| crystal | space group | system | theory | remark | defect formation energy [eV] |
|---|---|---|---|---|---|
| Mg-Ru-Rh-Sn compound Mg$_3$RuRh$_2$Sn$_3$ | P$\bar{6}$2m, hexagonal | $\mathrm{Sn_{Mg}}$[0] center, 27-atom cell, from the pure elements | r2SCAN+SOC | doubtful: it includes the strain energy of another functional's geometry | 0.39 |